PbGe (F-43m) by vdW-DF-cx -> electronic density of states near the Fermi level (within about 0.4 eV) 0.178 states/eV per atom
Mn2Nb2O7 (C2/m) by GGA-PBEsol (remark: not the ground state) -> average electron effective mass 1.47 m_e